{"compound": "RuSe₂ (ruthenium diselenide)", "space_group": "C2/m", "system": "2D sheet, 2 layers", "method": "HSE06+D3(BJ)", "remark": "doubtful: this k-mesh is coarse for a metal", "ionization energy [eV]": 5.46}
{"compound": "GaB₂P₃", "space_group": "Imm2", "system": "(1 0 0) slab, 6.7 Å film", "method": "HISS", "electron affinity [eV]": 4.56}